Calculated properties

1. alpha-aluminum fluoride, beryllium dopant on an aluminum site (BeAl): hybrid DFT (HSE06) closest beryllium–fluorine distance, charge state +1 1.50 Å, Be dopant offset from the lattice site at q = +1 0.74 Å, closest beryllium–fluorine distance, charge state 0 1.54 Å, Be dopant offset from the lattice site at q = 0 0.40 Å